{"formula": "4H-CSi", "case": "vacancy–Ti complex (V(Si)–Ti(Si)), 4H polytype, charge -2, spin 1, on the hexagonal site of Si and the quasi-cubic site of Si, about Cs symmetry, nucleus: C with 3 Si at 1.84 Å, 3.33 Å from the atom with the most spin", "xc": "HSE06 hybrid DFT", "¹³C Fermi contact term a [MHz]": 59.0, "¹³C anisotropic hyperfine parameter b (A∥ = a + 2b) [MHz]": 23.3, "integrated spin magnetization in the atom's Voronoi volume [electrons]": 0.529, "spin-up minus spin-down s occupation in the atom's PAW sphere [electrons]": 0.025, "p-orbital spin population in the atom's PAW sphere [electrons]": 0.268}